When orthorhombic VScO$_{3}$ in Pnma, No. 62 is calculated with MACE-MPA-0 (machine-learned potential), the volume is 11 Å^3/atom.